formula, space group, case, theory, remark, result
Cd5MgS6, "P31m, No. 157", -, PET-OMat-S (machine-learned potential), -, atomic volume 25.6 Å3/atom
ZrHf4Se10, "P-3m1, No. 164", -1.2% biaxial strain in the (0001) plane, MACE-MPA-0+D3(BJ) (machine-learned potential), -, strain-induced change in total energy 2.772 meV per atom; average of the two in-plane principal stresses (tension taken as positive) -1.577 GPa
Hf3Si3N8, "Imm2, No. 44", -, TPSS, doubtful: it includes the strain energy of another functional's geometry, ΔE_f -1.12 eV atom⁻¹
TiZr2HfS8, "P-4m2, No. 115", -, SevenNet-0 (machine-learned potential), -, atomic volume 20.0 Å3/atom
TlO4Cl, "F-43m, No. 216", +0.75% biaxial strain in the (110) plane, LDA, doubtful, hole effective mass (harmonic mean over directions) 2.340 mₑ
MnFe2CoNi8, P4/mmm, -4.5% uniaxial strain along [001], PBEsol, -, net magnetization 1.29 Bohr magnetons per atom
Pb3Cd4Sr4Te3, "Cm, No. 8", -1.5% biaxial strain in the (001) plane, PET-OMAD-S (machine-learned potential), -, strain-induced change in total energy 1.817 meV per atom; average of the two in-plane principal stresses (tension taken as positive) -0.617 GPa
Ti2N2O, Cc, -3.6% biaxial strain in the (001) plane, PBEsol, doubtful, CBM effective mass 1.48 mₑ